We ran r2SCAN-D4//ωB97X-D3(BJ) on dissociative electron attachment to gas-phase FeF₂(CO)₂ yielding F⁻ and FeF(CO)₂ (remark: not checked against measurements; a ground state's spin is unsure) and found that its thermodynamic energy threshold E_thr at 0 K is 0.90 eV.
We ran B2GP-PLYP-D3(BJ)//ωB97X-D3(BJ) on the electron-induced dipolar dissociation of gaseous Mg(OAc)₂ into Mg(OAc)⁺ and OAc⁻ (remark: not checked against measurements) and found that its thermodynamic energy threshold E_thr at 0 K is 9.13 eV.
When the gas-phase dissociative electron attachment e⁻ + TeO2Cl → TeO2 + Cl⁻ is calculated with B2GP-PLYP-D3(BJ)//ωB97X-D3(BJ) (remark: not checked against measurements), the thermodynamic energy threshold E_thr at 0 K is -2.65 eV.
We ran CCSD(T)//ωB97X-D3(BJ) on the gas-phase dissociative ionization e⁻ + PhCOOH → Ph⁺ + HOCO + 2 e⁻ (parent molecule: benzoic acid) and found that its thermodynamic energy threshold E_thr at 0 K is 12.88 eV.